Simulation summary

1. ordered Mg<sub>0.5</sub>Zn<sub>0.5</sub>S<sub>0.25</sub>Te<sub>0.75</sub> (No. 6), neutral vacancy on the magnesium sublattice (next to 4 Te), 32-atom host supercell: GGA-PBEsol (remark: doubtful: the moment doesn't fit the electron count, so bands are partly filled on this k-mesh) total magnetic moment per cell 0.604 μ_B, maximum atom-resolved spin moment 0.088 μ_B
2. chalcopyrite copper aluminium disulphide, germanium on the sulfur site, 1-in-16 replacement: DFT-LDA (remark: doubtful) total magnetic moment per cell 0.210 μ_B, maximum atom-resolved spin moment 0.101 μ_B
3. scheelite-type scandium orthovanadate, tellurium on the scandium site, 1-in-10 replacement: MVS total magnetic moment per cell 0.951 μ_B, maximum atom-resolved spin moment 0.162 μ_B
4. Ga<sub>2</sub>InSb<sub>3</sub> (No. 9), titanium on the gallium site (site 1 of 2), 1-in-12 replacement: r2SCAN+rVV10 total magnetic moment per cell 1 μ_B, maximum atom-resolved spin moment 0.927 μ_B
5. KO<sub>2</sub>Tl (No. 166), cadmium on the thallium site, 1-in-13 replacement: TASK total magnetic moment per cell 1.004 μ_B, maximum atom-resolved spin moment 0.126 μ_B
6. Lu<sub>2</sub>O<sub>5</sub>Ti (No. 11), neutral titanium interstitial, 32-atom host supercell: r²SCAN (remark: doubtful) total magnetic moment per cell 2 μ_B
7. HfO<sub>5</sub>Y<sub>2</sub> (No. 15), niobium on the hafnium site, 1-in-4 replacement: GGA-PBEsol total magnetic moment per cell 1 μ_B, maximum atom-resolved spin moment 0.457 μ_B
8. Cl<sub>5</sub>FRb<sub>2</sub>Re (No. 107), selenium on the chlorine site (site 1 of 2), 1-in-20 replacement: GGA-PBEsol total magnetic moment per cell 9 μ_B, maximum atom-resolved spin moment 1.497 μ_B